Computed values

## Ga4TiO8 [C2/m], N at the O position (N_O), site 4i at 0.35 0 0.54
HSE results
(1+/0) CTL above the VBM: 1.17 eV
(1+/0) CTL below the CBM: 3.10 eV
(0/1-) CTL above the VBM: 1.50 eV
(0/1-) CTL below the CBM: 2.76 eV

## SiSe2 (silicon(IV) selenide) [P2_1/c], Br at the Se position (Br_Se), site 4e at 0.28 0.03 0.62
DD-RSH-CAM results
(1+/1-) CTL above the VBM: 2.47 eV
(1+/1-) CTL below the CBM: 1.29 eV